Calculated properties

binary-encounter-Bethe (BEB) theory on G0W0 levels//ωB97X-D3(BJ) predicts that gaseous InMe2(CH2Ph) (name: (benzyl)dimethylindium) (remark: not checked against measurements) has a total electron-impact ionization cross section at 8 eV of 0.0420 Å², a total electron-impact ionization cross section at 10 eV of 0.778 Å², a total electron-impact ionization cross section at 12 eV of 2.17 Å², a total electron-impact ionization cross section at 15 eV of 5.39 Å², a total electron-impact ionization cross section at 20 eV of 11.6 Å² and a total electron-impact ionization cross section at 30 eV of 20.5 Å².

RPBE on rescaled rev-vdW-DF2 geometries predicts that an interstitial H atom beneath the Mo3Si(110) surface with Si termination (weakest-bound H at 10.3 atoms/nm² (7/cell), most stable subsurface site at depth ≤ 2.15 Å, others still adsorbed) (remark: the same calculation in rev-vdW-DF2 missed its lab check on pure metals) has an energy relative to H on the surface of 0.66 eV.